Computed values

At the HSE06 level, CsCeTe4 (space group P4/nbm) shows a calculated energy band gap of 0.99 eV.

At the r²SCAN level, Sc3Fe (space group Immm) shows a cell volume per atom of 20.5 Å^3/atom.

According to r2SCAN+U, Zn2V3O8 (space group P-1) has a density of states effective mass for electrons of 6.8 m₀, an effective density of states for electrons at T = 300 K of 4.5e+20 cm^-3, a spacing of the two lowest conduction bands in the spin channel of the CBM of 0.08 eV, a hole effective mass mh* of 4.3 m₀, a density-of-states mass md* for holes of 4.9 m₀ and a valence-band effective DOS at 300 K of 2.7e+20 cm^-3.

At the HSE06 level, Sc5BiSb4 (space group Immm) shows a calculated energy band gap of 0.00 eV.